First-principles data

HSE06 run on orthorhombic Mg₃ZnSeS₂Te (Pmm2, no. 25) finished: alloy formation enthalpy from the Pmm2 parent compounds Mg₃ZnSe₃Te and Mg₃ZnS₃Te = 9.751 meV per atom